[MACE-MPA-0 (machine-learned potential)] InBi2Se4 (indium bismuth selenide) (No. 55) (remark: doubtful: it relaxed to a cell whose proportions differ from the given one's by over 8%): volume = 29.2 Å³ per atom
[HSE06] LaIrSbO6 (No. 163): largest spin moment on one atom = 0.756 μB